DFT results

Task: estimate the DFT (PBEsol) result for Rb2PdH4 (space group I4/mmm) (remark: doubtful).
Answer: hole mass (harmonic mean over directions) 7.055 m_e